Simulation summary

formula & symmetry & case & method & remark & isotropic ⁸⁹Y hyperfine coupling a [MHz] & axial ⁸⁹Y hyperfine coupling b (A∥ = a + 2b) [MHz] \\
\hline
cubic Y2O3 & Ia-3 & substitutional Al impurity at the Y site next to an O vacancy, charge -1, spin 1/2, on the Y site with 6 O at a mean 2.28 Å, about C1 symmetry, nucleus: Y with 5 O at 2.15 to 2.37 Å, 3.62 Å from the atom with the most spin & r²SCAN on HSE06 geometries & hardly checked against measurements for such a metal; the orbital term is left out, and may be large; the isotropic part lacks core polarization & -25.4 & -3.30 \\